Simulation summary

Compound & Space group & Functional & Index of refraction & Birefringence \\
\hline
baddeleyite-type scandium oxyfluoride & - & r²SCAN, of the electrons alone, at long wavelengths & 1.873 & 0.181 \\
Th2Se5 & Pbcn & r²SCAN, of the electrons alone, at long wavelengths & 4.371 & 1.867 \\